Simulation summary

Compound  System  Method  Remark  Result
Cl interstitial in low-density amorphous InGaZnO$_{4}$ (5.53 g/cm³)  at a site where it rests at charge -1 as a chloride ion, with Cl bonded to Zn at 2.30 Å, Zn at 2.51 Å, In at 2.77 Å, Fermi level at the conduction band minimum, against ½Cl2  HSE  a learned potential made the glass; not checked against measurements; one site in one model  formation energy in charge state -1 -0.46 eV
CH$_{2}$CHC* on Si-terminated TaSi$_{2}$(10-12)  -  RPBE//rev-vdW-DF2  the same calculation in rev-vdW-DF2 missed its lab check; the surface itself rearranges  formation energy with CH$_{4}$(g) and H$_{2}$(g) as reference states 3.73 eV